Calculated properties

We ran r2SCAN with spin–orbit coupling on hole carriers in gallium tantalum oxide (GaTaO4) (#12) and found that its thermopower at 600 K for a doping level of 1e+18 cm⁻³ is 813 μV/K, its thermopower at 600 K for a doping level of 1e+19 cm⁻³ is 615 μV/K, its thermopower at 600 K for a doping level of 1e+20 cm⁻³ is 417 μV/K and its thermopower at 600 K for a doping level of 1e+21 cm⁻³ is 219 μV/K.

When hole carriers in AgC3N2H6S (#2) is calculated with r2SCAN with spin–orbit coupling, the thermopower at 600 K for a doping level of 1e+18 cm⁻³ is 771 μV/K, the thermopower at 600 K for a doping level of 1e+19 cm⁻³ is 572 μV/K, the thermopower at 600 K for a doping level of 1e+20 cm⁻³ is 374 μV/K and the thermopower at 600 K for a doping level of 1e+21 cm⁻³ is 179 μV/K.

We ran r2SCAN with spin–orbit coupling on electrons as charge carriers in Y3NTe3 (#14) and found that its thermopower at 600 K for a doping level of 1e+18 cm⁻³ is -660 μV/K, its thermopower at 600 K for a doping level of 1e+19 cm⁻³ is -462 μV/K, its thermopower at 600 K for a doping level of 1e+20 cm⁻³ is -268 μV/K and its thermopower at 600 K for a doping level of 1e+21 cm⁻³ is -99 μV/K.

When electrons as charge carriers in lead lanthanum vanadium oxide (PbLa3VO8) (#63) is calculated with HSE06 with spin–orbit coupling, the thermopower at 600 K for a doping level of 1e+18 cm⁻³ is -782 μV/K, the thermopower at 600 K for a doping level of 1e+19 cm⁻³ is -584 μV/K, the thermopower at 600 K for a doping level of 1e+20 cm⁻³ is -385 μV/K and the thermopower at 600 K for a doping level of 1e+21 cm⁻³ is -185 μV/K.

When hole carriers in silver magnesium gallium sulfide (AgMg2GaS4) (#121) is calculated with r2SCAN with spin–orbit coupling, the thermopower at 600 K for a doping level of 1e+18 cm⁻³ is 800 μV/K, the thermopower at 600 K for a doping level of 1e+19 cm⁻³ is 602 μV/K, the thermopower at 600 K for a doping level of 1e+20 cm⁻³ is 404 μV/K and the thermopower at 600 K for a doping level of 1e+21 cm⁻³ is 209 μV/K.

We ran r2SCAN with spin–orbit coupling on electrons as charge carriers in lanthanum platinum gallium oxide (La3PtGa5O14) (#150) (remark: The electrons are so heavy that they may hop rather than move in bands, which the calculation assumes) and found that its thermopower at 600 K for a doping level of 1e+18 cm⁻³ is -777 μV/K, its thermopower at 600 K for a doping level of 1e+19 cm⁻³ is -579 μV/K, its thermopower at 600 K for a doping level of 1e+20 cm⁻³ is -380 μV/K and its thermopower at 600 K for a doping level of 1e+21 cm⁻³ is -184 μV/K.

When hole carriers in chalcopyrite AgInS2 (#122) is calculated with HSE06 with spin–orbit coupling, the thermopower at 600 K for a doping level of 1e+18 cm⁻³ is 649 μV/K, the thermopower at 600 K for a doping level of 1e+19 cm⁻³ is 452 μV/K, the thermopower at 600 K for a doping level of 1e+20 cm⁻³ is 268 μV/K and the thermopower at 600 K for a doping level of 1e+21 cm⁻³ is 124 μV/K.

When hole carriers in aluminum vanadium oxide (AlVO4) (#82) is calculated with HSE06 with spin–orbit coupling, the thermopower at 600 K for a doping level of 1e+18 cm⁻³ is 829 μV/K, the thermopower at 600 K for a doping level of 1e+19 cm⁻³ is 630 μV/K, the thermopower at 600 K for a doping level of 1e+20 cm⁻³ is 432 μV/K and the thermopower at 600 K for a doping level of 1e+21 cm⁻³ is 233 μV/K.

We ran HSE06 with spin–orbit coupling on hole carriers in yttrium selenide (Y2Se3) (#70) and found that its thermopower at 600 K for a doping level of 1e+18 cm⁻³ is 579 μV/K, its thermopower at 600 K for a doping level of 1e+19 cm⁻³ is 382 μV/K, its thermopower at 600 K for a doping level of 1e+20 cm⁻³ is 194 μV/K and its thermopower at 600 K for a doping level of 1e+21 cm⁻³ is 56 μV/K.

We ran HSE06 with spin–orbit coupling on electrons in BaGa2Sb2O7 (R32) and found that its thermopower at 600 K for a doping level of 1e+18 cm⁻³ is -668 μV/K, its thermopower at 600 K for a doping level of 1e+19 cm⁻³ is -470 μV/K, its thermopower at 600 K for a doping level of 1e+20 cm⁻³ is -272 μV/K and its thermopower at 600 K for a doping level of 1e+21 cm⁻³ is -83 μV/K.

We ran r2SCAN with spin–orbit coupling on hole carriers in ordered Ga0.75Al0.25Sb (#215) (remark: The undoped crystal's own electrons and holes change the coefficient by 10 μV/K or more up to 10¹⁸ per cm³ at 600 K and up to 10¹⁹ at 900 K, and the second set's often at heavier doping and lower temperature too. Those values, of which some even have their sign reversed, hang on the gap, and on giving electrons and holes the same relaxation time. r2SCAN usually makes a gap too narrow. HSE06 gives these bands a gap of 0.83 eV) and found that its thermopower at 600 K for a doping level of 1e+18 cm⁻³ is 457 μV/K, its thermopower at 600 K for a doping level of 1e+19 cm⁻³ is 300 μV/K and its thermopower at 600 K for a doping level of 1e+20 cm⁻³ is 134 μV/K.

We ran HSE06 with spin–orbit coupling on holes in Ba3Si2As4 (C2/c) and found that its thermopower at 600 K for a doping level of 1e+18 cm⁻³ is 706 μV/K, its thermopower at 600 K for a doping level of 1e+19 cm⁻³ is 507 μV/K, its thermopower at 600 K for a doping level of 1e+20 cm⁻³ is 310 μV/K and its thermopower at 600 K for a doping level of 1e+21 cm⁻³ is 121 μV/K.

We ran HSE06 with spin–orbit coupling on hole carriers in InOCl (#59) and found that its thermopower at 600 K for a doping level of 1e+18 cm⁻³ is 788 μV/K, its thermopower at 600 K for a doping level of 1e+19 cm⁻³ is 589 μV/K, its thermopower at 600 K for a doping level of 1e+20 cm⁻³ is 391 μV/K and its thermopower at 600 K for a doping level of 1e+21 cm⁻³ is 194 μV/K.

We ran r2SCAN with spin–orbit coupling on electrons as charge carriers in Ca5(BO3)3F (#8) and found that its thermopower at 600 K for a doping level of 1e+18 cm⁻³ is -520 μV/K, its thermopower at 600 K for a doping level of 1e+19 cm⁻³ is -324 μV/K, its thermopower at 600 K for a doping level of 1e+20 cm⁻³ is -144 μV/K and its thermopower at 600 K for a doping level of 1e+21 cm⁻³ is -32 μV/K.

When hole carriers in langasite-type Ba3Ga3TaSi2O14 is calculated with r2SCAN with spin–orbit coupling (remark: The holes are so heavy that they may hop rather than move in bands, which the calculation assumes), the thermopower at 600 K for a doping level of 1e+18 cm⁻³ is 775 μV/K, the thermopower at 600 K for a doping level of 1e+19 cm⁻³ is 577 μV/K, the thermopower at 600 K for a doping level of 1e+20 cm⁻³ is 379 μV/K and the thermopower at 600 K for a doping level of 1e+21 cm⁻³ is 182 μV/K.

When hole carriers in ZnGa2GeN4 (#121) is calculated with r2SCAN with spin–orbit coupling, the thermopower at 600 K for a doping level of 1e+18 cm⁻³ is 720 μV/K, the thermopower at 600 K for a doping level of 1e+19 cm⁻³ is 523 μV/K, the thermopower at 600 K for a doping level of 1e+20 cm⁻³ is 329 μV/K and the thermopower at 600 K for a doping level of 1e+21 cm⁻³ is 156 μV/K.

We ran HSE06 with spin–orbit coupling on electrons as charge carriers in Y2Te4O11 (#15) and found that its thermopower at 600 K for a doping level of 1e+18 cm⁻³ is -745 μV/K, its thermopower at 600 K for a doping level of 1e+19 cm⁻³ is -547 μV/K, its thermopower at 600 K for a doping level of 1e+20 cm⁻³ is -349 μV/K and its thermopower at 600 K for a doping level of 1e+21 cm⁻³ is -156 μV/K.

We ran r2SCAN with spin–orbit coupling on electrons as charge carriers in rubidium aluminum oxide (Rb3AlO3) (#12) and found that its thermopower at 600 K for a doping level of 1e+18 cm⁻³ is -466 μV/K, its thermopower at 600 K for a doping level of 1e+19 cm⁻³ is -272 μV/K and its thermopower at 600 K for a doping level of 1e+20 cm⁻³ is -105 μV/K.

When electrons as charge carriers in titanium phosphide (TiP2) (#62) is calculated with r2SCAN with spin–orbit coupling (remark: The undoped crystal's own electrons and holes change the coefficient by 10 μV/K or more up to 10²¹ per cm³ at 300 K, up to 10²¹ at 600 K and up to 10²¹ at 900 K, and the second set's often at heavier doping and lower temperature too. Those values hang on the overlap, and on giving electrons and holes the same relaxation time. r2SCAN can close a real gap. HSE06 gives these bands no gap), the thermopower at 600 K for a doping level of 1e+18 cm⁻³ is -20 μV/K, the thermopower at 600 K for a doping level of 1e+19 cm⁻³ is -20 μV/K, the thermopower at 600 K for a doping level of 1e+20 cm⁻³ is -21 μV/K and the thermopower at 600 K for a doping level of 1e+21 cm⁻³ is -34 μV/K.

When hole carriers in AgHg2BSe4 (#82) is calculated with HSE06 with spin–orbit coupling, the thermopower at 600 K for a doping level of 1e+18 cm⁻³ is 589 μV/K, the thermopower at 600 K for a doping level of 1e+19 cm⁻³ is 405 μV/K, the thermopower at 600 K for a doping level of 1e+20 cm⁻³ is 248 μV/K and the thermopower at 600 K for a doping level of 1e+21 cm⁻³ is 132 μV/K.

When electrons as charge carriers in NASICON-type AgTi2(PO4)3 is calculated with r2SCAN with spin–orbit coupling (remark: The electrons are so heavy that they may hop rather than move in bands, which the calculation assumes), the thermopower at 600 K for a doping level of 1e+18 cm⁻³ is -857 μV/K, the thermopower at 600 K for a doping level of 1e+19 cm⁻³ is -658 μV/K, the thermopower at 600 K for a doping level of 1e+20 cm⁻³ is -460 μV/K and the thermopower at 600 K for a doping level of 1e+21 cm⁻³ is -267 μV/K.

When hole carriers in ordered Zr0.5Ti0.5Se2 (#10) is calculated with r2SCAN with spin–orbit coupling (remark: The undoped crystal's own electrons and holes change the coefficient by 10 μV/K or more up to 10¹⁹ per cm³ at 300 K, up to 10²⁰ at 600 K and up to 10²⁰ at 900 K, and the second set's often at heavier doping and lower temperature too. Those values hang on the overlap, and on giving electrons and holes the same relaxation time. r2SCAN can close a real gap. HSE06 gives these bands a gap of 0.23 eV), the thermopower at 600 K for a doping level of 1e+18 cm⁻³ is 23 μV/K, the thermopower at 600 K for a doping level of 1e+19 cm⁻³ is 29 μV/K, the thermopower at 600 K for a doping level of 1e+20 cm⁻³ is 79 μV/K and the thermopower at 600 K for a doping level of 1e+21 cm⁻³ is 56 μV/K.

When hole carriers in indium telluride (In2Te3) (#9) is calculated with r2SCAN with spin–orbit coupling (remark: The undoped crystal's own electrons and holes change the coefficient by 10 μV/K or more up to 10¹⁸ per cm³ at 900 K, and the second set's often at heavier doping and lower temperature too. Those values hang on the gap, and on giving electrons and holes the same relaxation time. r2SCAN usually makes a gap too narrow. HSE06 gives these bands a gap of 1.03 eV), the thermopower at 600 K for a doping level of 1e+18 cm⁻³ is 529 μV/K, the thermopower at 600 K for a doping level of 1e+19 cm⁻³ is 335 μV/K, the thermopower at 600 K for a doping level of 1e+20 cm⁻³ is 167 μV/K and the thermopower at 600 K for a doping level of 1e+21 cm⁻³ is 64 μV/K.

We ran HSE06 with spin–orbit coupling on electrons as charge carriers in BeCdSi2As4 (#82) and found that its thermopower at 600 K for a doping level of 1e+18 cm⁻³ is -626 μV/K, its thermopower at 600 K for a doping level of 1e+19 cm⁻³ is -428 μV/K, its thermopower at 600 K for a doping level of 1e+20 cm⁻³ is -238 μV/K and its thermopower at 600 K for a doping level of 1e+21 cm⁻³ is -98 μV/K.

We ran HSE06 with spin–orbit coupling on electrons as charge carriers in cadmium beryllium selenide (CdBeSe2) (#33) and found that its thermopower at 600 K for a doping level of 1e+18 cm⁻³ is -373 μV/K, its thermopower at 600 K for a doping level of 1e+19 cm⁻³ is -187 μV/K and its thermopower at 600 K for a doping level of 1e+20 cm⁻³ is -59 μV/K.

We ran r2SCAN with spin–orbit coupling on holes in Mg2GeO4 (Fd-3m) and found that its thermopower at 600 K for a doping level of 1e+18 cm⁻³ is 839 μV/K, its thermopower at 600 K for a doping level of 1e+19 cm⁻³ is 641 μV/K, its thermopower at 600 K for a doping level of 1e+20 cm⁻³ is 443 μV/K and its thermopower at 600 K for a doping level of 1e+21 cm⁻³ is 248 μV/K.

We ran HSE06 with spin–orbit coupling on holes in Ru2HfSi (Fm-3m) and found that its thermopower at 600 K for a doping level of 1e+18 cm⁻³ is 446 μV/K, its thermopower at 600 K for a doping level of 1e+19 cm⁻³ is 257 μV/K and its thermopower at 600 K for a doping level of 1e+20 cm⁻³ is 106 μV/K.

We ran r2SCAN with spin–orbit coupling on electrons as charge carriers in intermetallic CaIrIn4 (#51) (remark: The undoped crystal's own electrons and holes change the coefficient by 10 μV/K or more up to 10²¹ per cm³ at 300 K, up to 10²¹ at 600 K and up to 10²¹ at 900 K, and the second set's often at heavier doping and lower temperature too. Those values, of which some even have their sign reversed, hang on the overlap, and on giving electrons and holes the same relaxation time. HSE06 gives these bands no gap) and found that its thermopower at 600 K for a doping level of 1e+18 cm⁻³ is 2 μV/K, its thermopower at 600 K for a doping level of 1e+19 cm⁻³ is 2 μV/K, its thermopower at 600 K for a doping level of 1e+20 cm⁻³ is 2 μV/K and its thermopower at 600 K for a doping level of 1e+21 cm⁻³ is 5 μV/K.

We ran r2SCAN with spin–orbit coupling on holes in CdZnTeSe (I212121) (remark: The undoped crystal's own electrons and holes change the coefficient by 10 μV/K or more up to 10¹⁸ per cm³ at 900 K, and the second set's often at heavier doping and lower temperature too. Those values hang on the gap, and on giving electrons and holes the same relaxation time. r2SCAN usually makes a gap too narrow. HSE06 gives these bands a gap of 1.41 eV) and found that its thermopower at 600 K for a doping level of 1e+18 cm⁻³ is 567 μV/K, its thermopower at 600 K for a doping level of 1e+19 cm⁻³ is 372 μV/K, its thermopower at 600 K for a doping level of 1e+20 cm⁻³ is 196 μV/K and its thermopower at 600 K for a doping level of 1e+21 cm⁻³ is 76 μV/K.

We ran r2SCAN with spin–orbit coupling on electrons as charge carriers in cubic perovskite PrAlO3 and found that its thermopower at 600 K for a doping level of 1e+18 cm⁻³ is -530 μV/K, its thermopower at 600 K for a doping level of 1e+19 cm⁻³ is -334 μV/K, its thermopower at 600 K for a doping level of 1e+20 cm⁻³ is -152 μV/K and its thermopower at 600 K for a doping level of 1e+21 cm⁻³ is -43 μV/K.

When hole carriers in C16H11Cl4CsO6 (#2) is calculated with HSE06 with spin–orbit coupling (remark: The holes are so heavy that they may hop rather than move in bands, which the calculation assumes), the thermopower at 600 K for a doping level of 1e+18 cm⁻³ is 749 μV/K, the thermopower at 600 K for a doping level of 1e+19 cm⁻³ is 550 μV/K, the thermopower at 600 K for a doping level of 1e+20 cm⁻³ is 351 μV/K and the thermopower at 600 K for a doping level of 1e+21 cm⁻³ is 144 μV/K.

We ran r2SCAN with spin–orbit coupling on hole carriers in bismuth magnesium gallium oxide (BiMg2GaO6) (#146) and found that its thermopower at 600 K for a doping level of 1e+18 cm⁻³ is 846 μV/K, its thermopower at 600 K for a doping level of 1e+19 cm⁻³ is 648 μV/K, its thermopower at 600 K for a doping level of 1e+20 cm⁻³ is 450 μV/K and its thermopower at 600 K for a doping level of 1e+21 cm⁻³ is 256 μV/K.